Calculated properties

At the rev-vdW-DF2 level, the splitting of CHCHCHCHCH* into CHCHCH* and C$_{2}$H$_{2}$* on the NiAl(100) surface with aluminum as the outermost layer shows a breaking C–C bond length in the transition state of 2.22 angstrom, a magnitude of the imaginary frequency at the transition state in the rigid-slab approximation of 266 cm⁻¹, a net atomic Bader charges summed over the adsorbate in the transition state of -3.66 e and a change in forward activation energy on including zero-point energy of -0.06 eV. According to rev-vdW-DF2, c-[CH(O)CHCHCHCH]* → CHCHCHCHCHO* on Pt(111) has a breaking C–C bond length in the transition state of 2.18 angstrom, a magnitude of the imaginary frequency at the transition state in the rigid-slab approximation of 417 cm⁻¹, a net atomic Bader charges summed over the adsorbate in the transition state of -0.18 e and a change in forward activation energy on including zero-point energy of -0.09 eV. According to rev-vdW-DF2, the reaction C2H2* → 2 CH* on Al-terminated D023-ZrAl3(110) has a breaking C–C bond length in the transition state of 2.19 angstrom, a magnitude of the imaginary frequency at the transition state in the rigid-slab approximation of 295 cm⁻¹, a net atomic Bader charges summed over the adsorbate in the transition state of -3.02 e and a change in forward activation energy on including zero-point energy of -0.11 eV.